Calculated properties

TiWMo2Si8 [P4/mmm]
functional: PET-OMat-S (machine-learned potential)
modulus of rigidity (Hill average): 140.2 GPa
Young's modulus (Voigt–Reuss–Hill average): 335.4 GPa
C11: 305.6 GPa
C12: 143.5 GPa
C13: 90.88 GPa
C33: 393.1 GPa

LuScSe2 [R-3m]
functional: r²SCAN
formation energy from the elements: -1.80 eV per atom

V2Ru3 [I4/mmm]
functional: PBEsol+DMFT
largest screened d-shell local moment in the paramagnetic phase: 0.143 Bohr magnetons
instantaneous d-shell moment (maximum over sites): 1.774 Bohr magnetons
effective mass enhancement: 1.223

Mg3Y3PtSi2 [P-62m]
functional: r²SCAN
formation energy from the elements: -0.85 eV per atom

wurtzite BeTe [P63mc], at 4 GPa
functional: r²SCAN
wavenumber of the lowest-lying optical phonon at the Brillouin zone centre (negative if imaginary): 68.19 cm^-1
mean κ_lat (T = 300 K): 79.84 W/(m K)
phonon thermal conductivity perpendicular to the c-axis at 300 K: 81.47 W/(m K)
c-axis phonon thermal conductivity κph at T = 300 K: 76.58 W/(m K)
average κL at 300 K (isotopically pure): 156.2 W/(m K)

Al4N2PSb [Cm]
functional: SevenNet-l3i5 (machine-learned potential)
formation energy from the elements: -0.48 eV per atom

K2FeGeTe4 [I-42m], uniaxially strained by -0.5% along [001]
functional: r2SCAN+rVV10
average volume per atom: 31.6 A^3/atom

Ta2W2Se6TeS [Cm]
functional: r2SCAN+D3(BJ)
formation energy from the elements: -0.74 eV per atom

NaKPdH2 [I4mm]
functional: GGA-PBEsol
C44: 8.11 GPa
polycrystalline Poisson's ratio ν (Hill average): 0.264
vL (polycrystal): 3.234 km/s
aggregate shear-wave velocity VS: 1.831 km/s
elastic-constant Debye temperature TD: 233.3 K

SrB2C2 [P4/mbm]
functional: GGA-PBEsol
modulus of rigidity (Hill average): 94.00 GPa
Young's modulus (Voigt–Reuss–Hill average): 228.5 GPa
C11: 381.4 GPa
C12: 198.2 GPa
C13: 22.09 GPa
C33: 156.3 GPa

layered LiMoO2 [R-3m]
functional: HSE12s
average volume per atom: 8.7 A^3/atom

AgHS [Aem2]
functional: HSE06+D3(BJ)
remark: doubtful: it relaxed to a cell whose proportions differ from the given one's by over 8%
formation energy from the elements: -0.16 eV per atom

V2Ni [P-3m1]
functional: LDA
electronic DOS in a window of about ±0.2 eV centered on the Fermi energy: 1.454 states/eV per atom

Li2SnPbSe3 [Cm]
functional: HSE
calculated energy band gap: 0.92 eV

Ba2Ag [P-3m1]
functional: PET-OMAD-S (machine-learned potential)
average volume per atom: 50.1 A^3/atom

Cs3KAuCl3 [P4/mmm]
functional: HSE
formation energy from the elements: -1.60 eV per atom

MnRh2Al3 [P4/mmm], biaxially strained by +3% in the (110) plane
functional: r2SCAN+SOC
magnetic moment per atom: 0.47 μB per atom

NbPt2 [Immm], biaxially strained by +0.8% in the (001) plane
functional: WC
electronic DOS in a window of about ±0.2 eV centered on the Fermi energy: 0.572 states/eV per atom
average band velocity magnitude at EF: 5.952 10⁵ m/s

Cu2InAlS2Se2 [P1]
functional: HISS
calculated smallest direct gap: 2.391 eV
hole eff. mass (directional harmonic avg.): 0.516 mₑ
modulus of rigidity (Hill average): 30.48 GPa
Young's modulus (Voigt–Reuss–Hill average): 79.96 GPa
polycrystalline Poisson's ratio ν (Hill average): 0.312
vL (polycrystal): 4.839 km/s

CaRuO4F [C2/m]
functional: SevenNet-l3i5 (machine-learned potential)
wavenumber of the lowest-lying optical phonon at the Brillouin zone centre (negative if imaginary): -43.85 cm^-1

LiYTe2 [P3m1]
functional: PET-MAD-S 1.6 (machine-learned potential)
remark: without LO-TO splitting
highest optical phonon frequency at Γ: 320 cm^-1

Li2HgPbTe4 [I-42m]
functional: HSE
average volume per atom: 33.5 A^3/atom

Hf5In [P-62m]
functional: PET-OMat-S (machine-learned potential)
average volume per atom: 22.2 A^3/atom

Cu2GaScS4 [I-42m]
functional: r²SCAN
wavenumber of the lowest-lying optical phonon at the Brillouin zone centre (negative if imaginary): 74.79 cm^-1
average high-frequency dielectric constant: 7.367
n_avg (long-wavelength limit, mean over directions): 2.714